First-principles data

Formula, Symmetry, Case, Theory, Remark, Defect formation energy [eV]
Sc2Te, I4/mmm, "neutral Sc-on-Te antisite, 30-atom cell, Sc-rich", r2SCAN meta-GGA, -, 1.67
K2CaSnO4, "P2/m, no. 10", "neutral potassium-on-calcium antisite, 32-atom cell, μi = μi(pure element)", DFT-LDA, doubtful: it includes the strain energy of another functional's geometry, 5.35